When Rb3Ce(BO3)2 [P-3m1] is calculated with r²SCAN+U, the CBM effective mass is 0.57 mₑ.